Calculated properties

Q: What does PET-OMat-S (machine-learned potential) give for Ga2Al4Sb5P in P3m1?
A: The bulk modulus B0 is 50 GPa.

Task: estimate the r2SCAN result for thortveitite-type Sc2Ge2O7 in C2/m (at 9 GPa).
Answer: optical transition energy (median) 9.687 eV

Task: estimate the r2SCAN result for Na5AgAs2S8 in Pm.
Answer: theoretical minimum direct band gap 2.117 eV

Q: What does SOGGA give for CaCuBi in Pnma?
A: The Voigt–Reuss–Hill shear modulus is 32.54 GPa, the E_VRH is 82.02 GPa, the relative total energy (P63/mmc phase taken as zero) is -8.88 meV per atom, the Poisson's ratio (Hill) is 0.260, the longitudinal wave velocity of the polycrystalline aggregate is 3.638 km s⁻¹ and the polycrystalline transverse sound velocity is 2.071 km s⁻¹.